Computed values

At the r2SCAN+rVV10 level, Pnma FeB(001) on F-43m AlP(110) shows a shortest distance across the interface of 2.24 angstrom and an interface dipole potential step ΔV of -0.33 eV. According to r2SCAN meta-GGA, monoclinic Y₂PtGa₃ in Cm has a V_zz at the Pt nucleus of -12.3 ×10²¹ V/m² and a quadrupole asymmetry parameter for platinum of 0.98. According to r2SCAN with HSE06 band edges, W(Nb) in hexagonal Sr₄Nb₂O₉ in P6₃/m (under the most favorable growth conditions for the defect) has an E_f(q = +1, E_F = E_VBM) of -3.22 eV, an E_f(q = 0, E_F = E_VBM) of 0.89 eV and an E_f(q = -1, E_F = E_VBM) of 5.35 eV. According to r2SCAN meta-GGA, hexagonal LaIrSb in P6̄2m has a quadrupole asymmetry parameter for lanthanum of 0.26.